DFT results

Task: estimate the hybrid DFT (HSE06) result for an As1 La2 Sb1(11$\bar{2}$0) slab (space group #194) (11.0 Å thick film).
Answer: E$_{vac}$ − E$_{VBM}$ 3.58 eV

Task: estimate the r2SCAN+rVV10 result for a Ni2 Pt1(100) slab (space group #12) (15.4 Å thick film).
Answer: density of states N(E) averaged over approximately E$_{F}$ ± 0.2 eV 0.892 states/eV per atom, degree of spin polarisation around E$_{F}$ -71.64 % and maximum local spin moment 1.083 μ_B